Task: estimate the r2SCAN result for Ge₂O₆SnTi (#99) (remark: doubtful: it includes the strain energy of another functional's geometry).
Answer: formation energy per atom -1.77 eV atom⁻¹

Task: estimate the PBEsol result for BiLiO₆Zr₂ (#25).
Answer: formation energy per atom -2.65 eV atom⁻¹